Computed values

MACE-MPA-0 (machine-learned potential) gives CdZnO2 (P3m1) (remark: without LO-TO splitting) a highest zone-center phonon frequency of 512 cm⁻¹.